First-principles data

B2GP-PLYP-D3(BJ)//ωB97X-D3(BJ) run on the gas-phase dissociation Htfac → CF3C(OH)CHC(O)CH2 + H, parent molecule: trifluoroacetylacetone (enol) (remark: not checked against measurements) finished: bond dissociation energy at 0 K = 4.02 eV
r²SCAN+rVV10//rev-vdW-DF2 run on H-transfer step from adsorbed CH3C(CH)CHC(CH2)CH3 to the Ru(0001) surface, CH3C(CH)CHC(CH2)CH3* → CH3C(C)CHC(CH2)CH3* + H* (remark: the same calculation in rev-vdW-DF2 missed its lab check) finished: activation barrier from the adsorbed reactant = 0.18 eV
HSE06 on r²SCAN geometries run on low-density amorphous InGaZnO4 (4.75 g/cm³), O atom (bonded to 1 In, 1 Ga and 1 Zn; 3.71 Å from the defect) at an O vacancy (charge +2; the missing O was bonded to 2 In and 1 Ga; nearest metals Ga at 1.7 Å, In at 2.5 Å, In at 2.7 Å, Zn at 3.1 Å and In at 3.4 Å) (remark: such values missed their lab check; a learned potential made the glass) finished: quadrupole coupling C_Q of ¹⁷O = 6.32 MHz
PBEsol run on (110)-oriented silicon with hydrogen surface termination outside the reaction site, band of the Si-Si stretch of SiH2 bonded to two Si (mixed with the Si-Si stretch of SiH3 bonded to Si; motion of the slab's own bonds; one mode per cell) at the reacting site before the step Si2H5* → SiH* + SiH4(g) (at two bonded surface atoms (Si-Si2H5 and Si-H)), 1.3 nm² cell finished: mean length of the stretching bonds = 2.352 Å
r²SCAN on HSE06 geometries run on GaN, Co at the Ga position, charge -1, spin 3/2, about C3v symmetry, nucleus: Ga with 4 N at 1.91 to 1.96 Å, 3.18 Å from the atom with the most spin, mean of 6 alike finished: quadrupole coupling eQVzz/h of ⁶⁹Ga = -12.5 MHz, net spin on the atom (in its Voronoi cell) = 0.005 electrons
r²SCAN+rVV10 run on a 5-atom Cu cluster on bare InP(110), lowest form found, unreacted with the surface (remark: this method missed its lab check; an atom lies within the surface; may include a change of the surface itself; includes the cost of raising sunken adatoms to the surface; rests on an intact structure that is metastable against reacting with the surface) finished: binding energy per atom against isolated adatoms (positive if bound) = 0.50 eV, energy to detach one atom as an isolated adatom = 0.35 eV
transition-state theory on rev-vdW-DF2//r²SCAN+rVV10 run on Rh(111) with 4.0 F/nm² on the terrace, etch step *RhF + *F → RhF2(g) (the Rh is an adatom, and takes F from the terrace), 0.99 nm² cell (remark: not checked against measurements; its electronic state is in doubt; r2SCAN+rVV10's magnetism here may be an artefact; the products lie above the transition state; the saddle may be that of another motion) finished: log10 of the rate constant of crossing the barrier in s⁻¹ (25 °C) = 9.3, log10 of the rate constant of crossing the barrier in s⁻¹ (250 °C) = 10.7, log10 of the rate constant of crossing the barrier in s⁻¹ (600 °C) = 11.4
B2GP-PLYP-D3(BJ)//ωB97X-D3(BJ) run on gas-phase dissociative ionization e⁻ + PCl2(SMe) → PCl2 + SMe⁺ + 2 e⁻ (remark: not checked against measurements) finished: thermochemical threshold energy at 0 K = 11.75 eV
r²SCAN run on alpha-Al2O3 (space group No. 167), Sb at the Al position, net spin 1 μB at charge -3 and 0 μB at charge -4, in a metastable form at charge -3 (remark: one charge is never the lowest (negative U); an unsure charge correction; such values missed their lab check) finished: relaxation energy (charge -3, from the geometry of charge -4) = 1.45 eV, Huang Rhys factor (charge -3, from the geometry of charge -4) = 44, effective phonon energy (charge -3, along the -3/-4 configuration coordinate) = 26 meV, relaxation energy (charge -4, from the geometry of charge -3) = 1.45 eV, Huang Rhys factor (charge -4, from the geometry of charge -3) = 44, effective phonon energy (charge -4, along the -3/-4 configuration coordinate) = 26 meV
LDA run on Er-substituted polar orthorhombic Hf0.5Zr0.5O2 with Er on 6.25% of cation sites and 1.56% of the O sites vacant to compensate it, (001) film at 0% biaxial strain, one quasi-random Hf15Zr15Er2O63 cell, single domain, axis 1 the long one and 3 along the polarization as counted from fluorite (remark: not checked against measurements) finished: piezoelectric constant e33 = -1.49 C/m², piezoelectric constant e31 = -0.89 C/m², piezoelectric constant e32 = -1.44 C/m², piezoelectric constant e15 = -0.10 C/m², piezoelectric constant e24 = 0.72 C/m²
r²SCAN on r²SCAN+rVV10 geometries run on α-cristobalite SiO2(101) slab with single (Q3) silanols at a coverage of 4.9 nm⁻², O atom (in C5H13OSi; bonded to C and Si; accepting 2 H bonds from O) of the adsorbed product of the step O-SiMe2(NMe2)* + iPrOH → O-SiMe2(OiPr)* + HNMe2 (earlier: SiMe2(NMe2)2 binds at O-H and loses NMe2 as HNMe2), coverage 0.61 per nm² (remark: the product may have lower forms) finished: Bader charge of O (ground state) = -1.38 e, Bader charge of O (with the core hole, counting its charge) = -0.80 e, adsorbate's gain of Bader electrons with the core hole (which overstates the charge transfer) = 0.11
ωB97M-V without VV10//ωB97X-D3(BJ) run on gaseous Rh(NH2)2, name: diamidorhodium (remark: not checked against measurements) finished: mean static electronic polarizability = 9.17 Å³